Computed values

| Compound | Case | Method | Remark | Result |
|---|---|---|---|---|
| the aqueous cleavage of the Hf-O bond of Hf(OH)3-OAl(OH)2(H2O) (a cluster model of doped or mixed HfO2) by HCl | 3 further explicit waters, etchant at 1 mol/L, its parts already together, a path on which the metal first binds the new group | LC-ωPBE-D3(BJ)/SMD//B3LYP-D4 | this method missed its lab check; the change with temperature is unreliable; the metal has fewer neighbors than in many solids, so may react far more easily than its film; the metal may hold too few waters; ωB97M-V's barriers on metals are below measured ones; forms with a further bridge, which can be much lower, were left out | log10 of the Eyring rate constant per bond (s⁻¹) at 80 °C and 1 M preassociated etchant 3.6 |
| H$_{2}$O$_{2}$-induced oxidation in water of the In–As linkage in an In(OH)$_{2}$(H$_{2}$O)–AsH$_{2}$ cluster representing InAs | 3 further explicit waters, etchant at 1 mol/L, multistep oxidation | LC-ωPBE-D3(BJ)/SMD//B3LYP-D4 | this method missed its lab check; the change with temperature is unreliable; B3LYP-D4 and ωB97M-V disagree, so the saddle may be misplaced; the metal has fewer neighbors than in many solids, so may react far more easily than its film; the metal may hold too few waters; ωB97M-V's barriers on metals are below measured ones | log10 of the reaction rate per bond in 1/s from the Eyring equation at 80 °C with 1 M etchant -8.4 |